Simulation summary

crystal  system  method  remark  highest occupied level of the slab's upper half (relative to vacuum) [eV]  lowest unoccupied level of the slab's upper half (relative to vacuum) [eV]
initially bare GaN(10-10), after replacing 3.0 N per nm² by 3 Br each  0.99 nm² cell  HSE06//r²SCAN+rVV10  a rebuilt layer, which a real surface needn't reach  -6.85  -3.58
H-terminated Ge(110) (one H per top Ge atom) with 0.7 H per nm² replaced by Br  A = 1.36 nm² per surface cell  r²SCAN+rVV10  this method missed its lab check on level shifts  -4.67  -3.65
initially bare tetragonal SrTiO3(001), SrO-ended, after adsorbing 7.4 HF per nm²  1.21 nm² cell  r²SCAN+rVV10  a rebuilt layer, which a real surface needn't reach  -6.38  -3.91
hydrogen-terminated diamond(100) (2×1), a single H on every dimer atom, after 1.0 HF per nm² have adsorbed  A = 1.01 nm² per surface cell  r²SCAN+rVV10  a rebuilt layer, which a real surface needn't reach; this method missed its lab check on level shifts  -4.65  -0.45
amorphous Si$_{2}$N$_{2}$O surface carrying 1.7 NH$_{2}$, 3.4 OH and 3.4 NH per nm², with 3.4 HF per nm² adsorbed  A = 1.18 nm² per surface cell  HSE06//r²SCAN+rVV10  a rebuilt layer, which a real surface needn't reach; one patch of a glass that a learned potential made; the starting surface has a lower form  -6.37  -0.77
O-covered 4H-SiC(11-20) (bare starting surface, 3.7 O nm⁻²)  A = 1.07 nm² per surface cell  HSE06//r²SCAN+rVV10  a lower structure may exist; a rebuilt layer, which a real surface needn't reach; r2SCAN+rVV10 missed its lab check on level shifts  -6.09  -3.86
Br/Si$_{0.5}$Ge$_{0.5}$(100)-p(2×2) (buckled dimers) at 9.8 Br nm⁻², from the clean surface  A = 1.23 nm² per surface cell  HSE06//r²SCAN+rVV10  a rebuilt layer, which a real surface needn't reach; one random arrangement of the alloy; r2SCAN+rVV10 missed its lab check on level shifts  -5.83  -4.51
initially bare (110) surface of rutile GeO$_{2}$ after exchanging 5.6 oxygen atoms per square nanometer for 2 bromine atoms apiece  A = 1.07 nm² per surface cell  r²SCAN+rVV10  a rebuilt layer, which a real surface needn't reach; sensitive to the slab's thickness  -7.28  -4.24